First-principles data

Within r²SCAN, La₄Pt in I4/m is found to have a states at the Fermi level of 0.77 per eV per atom.
Within r²SCAN, Pt₉Al₂Sn in P4/mmm is found to have a states at the Fermi level of 0.54 per eV per atom.
Within r²SCAN, CrMn₃Co₄ in I4/mmm is found to have a states at the Fermi level of 0.49 per eV per atom.
SrAg₆Sn₆ in Immm was studied in r²SCAN, where its states at the Fermi level equals 0.31 per eV per atom.